DFT results

SrTe₃ (#113), at 1 GPa | r²SCANh | calculated band gap Eg 1.3 eV
La2CdPtO6 (R-3), +2.4% uniaxial strain along [1-100] | r2SCAN meta-GGA | calculated band gap Eg 2.1 eV
C₃₈H₂₂ (#14) | HSE06+D3(BJ) (remark: doubtful: the cell isn't fully relaxed) | calculated band gap Eg 1.9 eV
cubic calcium metasilicate perovskite | HSE06 hybrid DFT | calculated band gap Eg 5.8 eV
Au₄CuBi₄ (#121), at 2 GPa | HSE06 hybrid DFT | calculated band gap Eg 0.0 eV
VS (vanadium monosulfide) (#62), -1.6% uniaxial strain along [100] | r2SCAN meta-GGA | calculated band gap Eg 0.0 eV
In4BNP4 (R3m), -2.4% uniaxial strain along [0001] | HSE06 hybrid DFT | calculated band gap Eg 0.3 eV
C₃₆H₃₀Se₆ (#2) | r2SCAN meta-GGA | calculated band gap Eg 1.4 eV
Y₄Rh₃Pt (#123) | r2SCAN meta-GGA | calculated band gap Eg 0.0 eV
Ca4SnTe5 (I4/mmm), at 3 GPa | r2SCAN meta-GGA | calculated band gap Eg 0.8 eV
SiC (P3m1), -2% uniaxial strain along [1-100] | DFT-LDA | calculated band gap Eg 1.4 eV [lab value: unstrained SiC (hexagonal, P63mc): band gap = 2.99 eV (indirect)]
CrPt4Ni3 (I4/mmm), -3.6% uniaxial strain along [001] | HISS | calculated band gap Eg 0.0 eV
A7 P (R-3m), +1% uniaxial strain along [1-100], other dimensions held | PBEsol+D3(BJ) | calculated band gap Eg 0.0 eV [lab value: unstrained P (black phosphorus, Cmce): band gap = 0.3 eV (bulk)]
YGaI (#164) | HSE06+D3(BJ) | calculated band gap Eg 0.0 eV
VPt₃Se₆Te₂ (#156) | sX-LDA | calculated band gap Eg 0.0 eV
B4NP2Sb (Pm) | HSE06 hybrid DFT | calculated band gap Eg 0.0 eV
SrPdAl₃ (#107) | HSE06 hybrid DFT | calculated band gap Eg 0.0 eV
PbLiSeF (#129) | HSE06 hybrid DFT | calculated band gap Eg 2.2 eV
Au₅ScS₄ (#2) | GW (G0W0 from HSE06) | calculated band gap Eg 0.9 eV
InAlAs2 (P3m1), -3% biaxial strain in the (11-20) plane | r2SCAN meta-GGA | calculated band gap Eg 1.2 eV
MgCd₃SSe₃ (#156), -4.5% biaxial strain in the (0001) plane, other dimensions held | DFT (PBEsol) | calculated band gap Eg 1.0 eV
Ti4Al3 (P6/mmm), +2% uniaxial strain along [11-20], other dimensions held | vdW-DF-C09 | calculated band gap Eg 0.0 eV
Sr2Mg2ZnGa3Si4 (Cm) | DFT (PBEsol) | calculated band gap Eg 0.0 eV
Cs₂InH₅ (#123) | DSH | calculated band gap Eg 3.7 eV